Computed values

r2SCAN with semicore states predicts that an O atom (bonded to 2 Ga and 1 Zn at 1.83 to 2.00 Å) in a-InGaZnO$_4$ obtained at a quenching rate of 270 K ps⁻¹ (melt-quench model no. 7, without defects) (remark: such values missed their lab check; a learned potential made the glass) has a quadrupole coupling C_Q of ¹⁷O of 5.66 MHz.